DFT results

| compound | space group | case | method | remark | result |
|---|---|---|---|---|---|
| Ge | Fd-3m, #227 | ordered alloy with Si substituting for 1 of 16 Ge atoms, R3m Ge15Si simulation cell, zero net charge | PBEsol | - | average lattice constant a (per host unit cell) 5.655 Å |
| Mo | Im-3m | ordered alloy with Al on 1 of 16 Mo sites, neutral Mo15Al cell of symmetry Pm-3m | PBEsol | - | average lattice constant a (per host unit cell) 3.126 Å |
| Cu | Fm-3m, #225 | ordered alloy with Pd substituting for 1 of 16 Cu atoms, Cu15Pd (charge state 0, space group Im-3m) | r2SCAN | - | average lattice constant a (per host unit cell) 3.599 Å |
| AlN | P63mc | ordered alloy with B on 1 of 4 Al sites, wurtzite structure, neutral Al3BN4 cell of symmetry Cm, B fills whole (0001) planes | PBEsol | B has broken a bond, so the cell is no longer wurtzite | average lattice constant a (per host unit cell) 3.112 Å; mean b-axis length of the host's cell 2.878 Å; average c-axis length normalized to the host unit cell 4.873 Å; mean host-cell angle β 85.63 °; mean interaxial angle γ of the host cell 117.54 ° |